First-principles data

| formula | space group | theory | result |
|---|---|---|---|
| BiH3 | Pm-3m | MS2 | DOS near EF (about ±0.4 eV) 0.068 states/eV per atom |
| AlB2-type YB2 | P6/mmm | revPBE | DOS near EF (about ±0.4 eV) 0.325 states/eV per atom |
| rocksalt NbC | Fm-3m | GGA-PBEsol | DOS near EF (about ±0.4 eV) 0.361 states/eV per atom; Drude plasma energy ħω_p averaged over directions 7.575 eV; product of resistivity and electron mean free path, averaged over directions 7.088 10⁻¹⁶ Ω m² |
| AuCu3-type YSn3 | - | LDA | DOS near EF (about ±0.4 eV) 0.500 states/eV per atom |